Calculated properties

- alpha-quartz silica (space group P3₂21, No. 154), substitutional N on the O site adjacent to substitutional B on the Si site, q = -1, S = 1/2, approximately C1 symmetry: DD-PBE0 on HSE06 geometries sum of B atomic spin populations 0.00 electrons, sum of N atomic spin populations 0.89 electrons, sum of O atomic spin populations 0.09 electrons, sum of Si atomic spin populations 0.02 electrons
- a-InGaZnO (In:Ga:Zn = 4:2:3), In atom (bonded to 5 O at 2.05 to 2.19 Å), undefected host, quenched structure no. 6: r²SCAN (remark: such values missed their lab check, which had only other elements; a learned potential made the glass) quadrupole coupling constant C_Q of ¹¹⁵In 231 MHz, electric field gradient asymmetry parameter 0.32
- parallel-stacked bilayer MoS₂ in AbA BcB registry, biaxial strain of -4%, stacking sequence read from the bottom up, capital letters denote anions: optB86b-vdW (remark: not checked against measurements) ΔV (top vacuum − bottom vacuum) -44.8 mV, rigid-layer shear (C) mode frequency 20.8 cm-1, interlayer breathing frequency ωLB in the rigid-layer model 35.4 cm-1, K-point splitting of the top two valence bands 48 meV, change in average atomic-site electrostatic potential from the bottom layer to the top layer -42.2 mV
- Mn substituting for Al at the Σ5 (310)[001] symmetric tilt grain boundary in CsCl-type NiAl, one solute atom per 0.78 nm²: GGA-PBEsol (remark: not checked against measurements) Rice-Wang change in work of separation per solute atom, solute left in its as-cleaved position (negative if embrittling) 0.08 eV
- alpha-Al2O3 (space group R-3c), Li on Al's site, charge -2: HSE Li–O distance to the 3 nearest O neighbors 1.91 Å, Li–O stretching force constant for the 3 nearest O neighbors 2.1 eV/Å², 4th to 6th shortest Li–O interatomic distance 2.17 Å, Li–O stretching force constant for the 4th to 6th nearest O atoms -0.7 eV/Å²
- amorphous HfO2 with 6.7 OH per nm², O atom (bonded to H and C; donating an H bond to O) of intact adsorbed tBuCOOH, coverage 0.84 per nm²: HSE06 ΔSCF on r2SCAN+rVV10 geometries (remark: its lab check passed, but had no case like this; one small patch, and a learned potential made the glass; at best metastable, as a reacted form is lower) O 1s binding energy (referenced to the vacuum level of the adsorbate-free surface, calibrated to one measured line) 538.12 eV, O 1s binding energy shift relative to the substrate peak 3.77 eV
- gaseous TeH(vinyl), name: hydrido(vinyl)tellurium: ωB97X-D3(BJ) distance from the tellurium centre to a ligand hydrogen atom 1.651 Å, distance from the tellurium centre to a ligand carbon atom 2.092 Å, θ_C-Te-H 94 °
- amorphous phase of InGaZnO₄ (270 K/ps quench), O atom (bonded to 1 In and 2 Ga; 3.97 Å from the defect) at interstitial H (charge -1; as H on metal; nearest metals In at 1.8 Å, Zn at 2.1 Å, In at 2.8 Å, Ga at 3.1 Å and Zn at 3.3 Å): HSE06 on r2SCAN geometries (remark: such values missed their lab check; a learned potential made the glass; usually not the lowest form at this charge; includes a lasting rearrangement of the glass) oxygen-17 quadrupolar coupling C_Q 5.35 MHz
- Si₀.₅Ge₀.₅(100) (2×1) reconstruction with one H on each atom of the dimers, etch step (*Ge)2(*SiH)GeH + HF(g) → (*Ge)(*SiH)GeHF + *GeH (HF breaking the Ge-Ge back bond), A = 1.22 nm² per surface cell: transition-state theory on HSE06-D3(BJ)//r2SCAN+rVV10 (remark: r2SCAN+rVV10 missed its lab check on barriers; one random arrangement of the alloy) log10 r (r in s⁻¹ per free site) from the gas phase at 1 Torr, 25 °C -23.9, log10 r (r in s⁻¹ per free site) from the gas phase at 1 Torr, 250 °C -12.3, log10 r (r in s⁻¹ per free site) from the gas phase at 1 Torr, 600 °C -6.0, base-10 logarithm of the forward rate constant in s⁻¹ at 25 °C, with the adsorbed state as the initial state -17.6, base-10 logarithm of the forward rate constant in s⁻¹ at 250 °C, with the adsorbed state as the initial state -5.0
- Mo((CH₃)₃CN) surface species on the (111) facet of Mo: rev-vdW-DF2 (remark: this method missed its lab check) formation energy relative to Mo(s), CH₄(g), NH₃(g) and H₂(g) 1.35 eV
- the reaction NH3* + F* → NH2* + HF* on Rh(111) precovered with 6.0 N per nm², 1.01 nm² cell: RPBE//rev-vdW-DF2 (remark: the layer rearranges into a lower form than its reference; the layer has a lower arrangement that the search missed) activation barrier for the back reaction starting from separately adsorbed products 0.51 eV
- otherwise H-terminated Si(001)-(2×1) with rebonded SB steps, reaction SiHCl3(g) → SiCl3* + H* (dissociative adsorption) at the two atoms of the upper terrace's last dimer (bare Si and bare Si), lateral cell area of 4.73 nm²: RPBE//r2SCAN+rVV10 (remark: r2SCAN+rVV10 missed its lab check on barriers) forward reaction barrier from the adsorbed state 0.30 eV, ΔE‡ measured from the infinitely separated reactants 0.55 eV, reverse activation barrier Ea(rev) 2.21 eV, energetic span of the reaction path (largest rise from any state to a later one) 0.55 eV
- Ru(0001) (clean surface), (cyclopentadienyl)trimethoxohafnium adsorbed on a full inhibitor layer of aniline (bound by aniline → C6H6N* + ½ H2; 1.9 per nm²), less one molecule per cell,, 1.57 nm² surface unit cell, gas-phase pressure of 10 Pa: transition-state theory on r2SCAN+rVV10 (remark: not checked against measurements; with estimated vibrations) log10(θ) at adsorption-desorption equilibrium for the intact molecule, 250 °C, reactions ignored -0.1
- transfer of one hydrogen atom from CHC* to the surface, leaving C2*, on Co/Si-terminated CoSi(100) with Si preadsorbed at an areal density of 13.7 nm⁻², lateral cell area: 1.17 nm²: rev-vdW-DF2 (remark: this method missed its lab check on clean surfaces' barriers) activation energy (Ea) relative to the adsorbed reactant state 1.87 eV, coverage-induced shift of the transition-state energy from its clean-surface value, both relative to the gas phase 0.88 eV
- W(110) (clean surface), H2O adsorbed on a full inhibitor layer of (dimethylamino)trimethylsilane (bound by SiMe3(NMe2) → SiC5H14N* + ½ H2; 2.0 per nm²), slab cell with a surface area of 1.48 nm²: r2SCAN+rVV10 (remark: this method missed its lab check on layers' densities and losses) adsorption energy of the intact molecule, negative when bound -0.33 eV
- gas-phase dissociative electron attachment e⁻ + Si(OMe)3(OPh) → Si(OMe)3 + OPh⁻: B2GP-PLYP-D3(BJ)//ωB97X-D3(BJ) (remark: not checked against measurements) thermochemical threshold at 0 K 2.35 eV